Simulation summary

SevenNet-l3i5 (machine-learned potential) gives TiRe3Pd10Cu2 (Pmmm) an arithmetic mean of the Voigt and Reuss shear moduli of 51.01 GPa, a Young's modulus (Voigt–Reuss–Hill average) of 140.4 GPa, a highest zone-center phonon frequency of the computed cell of 221.1 cm-1, a mixing enthalpy with respect to I4/mmm Ti2Pd5Cu and I4/mmm Re2Pd5Cu of -13.31 meV per atom, a ν_VRH of 0.376 and a longitudinal sound velocity v_l (polycrystalline) of 4.530 km s⁻¹.